Computed values

Within HSE06, Ni on Si's site near the interface of pseudomorphic Si0.75Ge0.25 on Si(001) (2.1 Å into the Si0.75Ge0.25 from interface 1, at a site bonded to 4 Si) (remark: one site in one model) is found to have a trap energy ET − Ev in Si0.75Ge0.25 band-edge reference, vertical transition -1 → -2 of 0.90 eV, an energy gained by relaxing the defect in charge state -2 from the geometry of charge state -1 of 0.12 eV, a trap energy ET − Ev in Si0.75Ge0.25 band-edge reference, vertical transition -2 → -1 of 0.66 eV, an energy gained by relaxing the defect in charge state -1 from the geometry of charge state -2 of 0.13 eV and a ΔQ (-1/-2) of 1.7 amu^½ Å.